A top Mn atom (originally bonded to 5 Cl) carrying 2 CH3 (the surface has 2 Cl fewer) on MnCl₂(10-14) facet (A = 1.58 nm² per surface cell) was studied in r2SCAN+rVV10 (remark: a state may be metastable), where its Bader charge of the Mn atom equals 1.29 e, its summed ligand Bader charge equals -1.15 e, its outward atomic displacement of Mn equals 0.01 Å, its shortest surface bond of the Mn atom equals 2.53 Å and its number of bonds anchoring the manganese atom to the surface that remain equals 2.
An interstitial Mn atom (Mnᵢ) in AlN was studied in DFT (r2SCAN), where its Bader charge of the Mn atom in charge state +4 equals 1.48 e, its Bader charge of the Mn atom in charge state +3 equals 1.17 e, its Bader charge of the Mn atom in charge state +1 equals 0.34 e and its Bader charge of the Mn atom in charge state -1 equals -0.76 e.
An interstitial Mn atom (Mnᵢ) in sinoite (Si₂ON₂) was studied in DFT (r2SCAN) (remark: this charge state isn't settled), where its Bader charge of the Mn atom in charge state -3 equals -0.44 e.
Within DFT (r2SCAN), interstitial Mn in monoclinic ZrO2 [P21/c] (remark: this charge state isn't settled) is found to have a Bader charge of the Mn atom in charge state +1 of 1.00 e.